Computed values

| compound | functional | cell volume per atom [Å³/atom] |
|---|---|---|
| G-phase Ti6Ni16Si7 | r2SCAN meta-GGA | 11.7 |